Y3Ir [Cmcm], at 8 GPa by DFT (LDA) => density of states within about 0.2 eV of the Fermi energy 1.066 states/eV per atom
Hg$_6$Se$_4$TeS [C222] by SevenNet-l3i5 (machine-learned potential) => bulk modulus B 42 GPa
Ca$_3$GeO$_5$ [I4/mcm] by rigid-ion Morse (force field) => lowest optical-branch frequency at the BZ center (negative for an imaginary mode) -112.3 cm^-1
Ti$_3$MoAl$_2$ [P$\bar{3}$m1] by hybrid DFT (HSE06) (remark: doubtful: it includes the strain energy of another functional's geometry) => formation energy -0.44 eV atom⁻¹
SrBa2PbTe4 [P2/m] by DFT-PBEsol => mass per unit volume 5.856 g/cm³, average nearest-neighbor distance ⟨d$_{NN}$⟩ 3.332 Å, a-axis lattice constant 8.242 Å, length of lattice vector b 4.765 Å, lattice constant c 8.269 Å, angle between the a and c axes of the conventional cell 109.5 °
Zr27O49 [P3m1], -0.8% biaxial strain in the (11-20) plane by MACE-MPA-0 (machine-learned potential) => average volume per atom 11.9 Å^3/atom
RbMg$_4$As$_3$ [P4/mmm], on the lattice of RbMg4Sb3 by hybrid DFT (HSE06) => calculated E$_g$ 1.45 eV
Ag$_2$GeS$_3$ [Cc] by DFT-PBEsol (remark: doubtful: the gap is so narrow that the bands may be inverted) => harmonic average of the effective mass of holes over crystal directions 0.214 m₀
ScPt$_5$In$_2$ [I4/mmm], +0.75% biaxial strain in the (001) plane by DFT (LDA) => density of states within about 0.2 eV of the Fermi energy 0.270 states/eV per atom
Hg2Cd4S3Se3 [P3m1] by DFT-PBEsol => formation energy -0.44 eV atom⁻¹
HfTi$_3$SiC$_2$ [Cmcm] by DFT-PBEsol => average volume per atom 13.1 Å^3/atom
In$_3$Te$_4$ [R$\bar{3}$m] by r²SCAN+D3(BJ) => a-axis lattice constant 4.270 Å, lattice constant c 41.24 Å, mass per unit volume 6.538 g/cm³, average nearest-neighbor distance ⟨d$_{NN}$⟩ 2.933 Å, minimum distance from In to its nearest neighbors 2.864 Å, longest In–X distance (X = first-shell neighbor) 3.208 Å [lab value: a = 4.27, c = 40.9 Å (hR7)]